Calculations on HgPBr in Cm with PBE+D3(BJ) yield a heat of formation of -0.1 eV per atom.